Q: What does r2SCAN on HSE06 geometries give for a complex of Sr replacing Hf and Sr replacing Hf in ordered Hf0.5Zr0.5O2 (Pc) (polar orthorhombic phase, Hf and Zr in alternate (001) planes, charge -1, spin 1/2, about C1 symmetry, nucleus: Zr with 7 O at 2.02 to 2.29 Å, 3.99 Å from the atom with the most spin) (remark: this charge is never the stable one; the isotropic part is numerically unsure by about 3 MHz; the isotropic part lacks core polarization; in a test radical the isotropic part was over 25% off the all-electron value)?
A: The a_iso(⁹¹Zr) is -16.8 MHz.

Q: What does DD-PBE0 on HSE06 geometries give for a complex of interstitial H and La replacing Zr in zircon-type ZrSiO4 (charge +1, spin 1/2, about C1 symmetry, nucleus: Zr with 8 O at 2.06 to 2.30 Å, 2.22 Å from the atom with the most spin) (remark: this charge is never the stable one; the isotropic part is numerically unsure by about 3 MHz; the isotropic part lacks core polarization)?
A: The a_iso(⁹¹Zr) is 10.1 MHz.

Q: What does DD-PBE0 on HSE06 geometries give for Ir replacing Zr in monoclinic zirconium oxide (P21/c) (charge +1, spin 1, about C1 symmetry, nucleus: Zr with 7 O at 2.04 to 2.27 Å, 3.21 Å from the atom with the most spin) (remark: hardly checked against measurements for such a metal; the ground state is unsure; the isotropic part is numerically unsure by about 3 MHz; the isotropic part lacks core polarization)?
A: The a_iso(⁹¹Zr) is -10.8 MHz.

Q: What does r2SCAN on HSE06 geometries give for Zr on Hf's site next to Zr on Hf's site in monoclinic HfO2 (P21/c) (charge -1, spin 1/2, about C1 symmetry, nucleus: Zr with 7 O at 2.10 to 2.27 Å, part of the defect, 3.29 Å from the atom with the most spin) (remark: hardly checked against measurements for such a metal; much of the isotropic part may be the PAW potential's error; the isotropic part is numerically unsure by about 3 MHz; the orbital term is left out, and may be large; the isotropic part lacks core polarization; in a test radical the isotropic part was over 25% off the all-electron value)?
A: The a_iso(⁹¹Zr) is 39.8 MHz.

Q: What does PBEsol on HSE06 geometries give for a complex of Zr replacing Si and Sn replacing Si in α-quartz silicon dioxide (charge +1, spin 1/2, about C1 symmetry, nucleus: Zr with 6 O at 1.89 to 2.74 Å, part of the defect, 2.33 Å from the atom with the most spin) (remark: the isotropic part is numerically unsure by about 3 MHz; the isotropic part lacks core polarization)?
A: The a_iso(⁹¹Zr) is 13.3 MHz.